Formula; Symmetry; System; Theory; Result
ordered Ga0.4Al0.6P; I-4m2, #119; -; PET-OMat-S+D3(BJ) (machine-learned potential); lowest q = 0 optical phonon frequency ν_opt (minus sign if imaginary) 87.27 cm-1
CuGaTeS; Cc, #9; -; r²SCAN; cell volume per atom 22.6 Å³/atom
intermetallic ZrPd; P4/nmm, #129; -; HSE; "elastic stiffness constant C33 199.0 GPa; elastic stiffness constant C44 64.11 GPa; ν_VRH 0.322"
In5NP4; R3m, #160; +1.5% uniaxial deformation along [0001]; r²SCAN; average transverse strain -0.370 %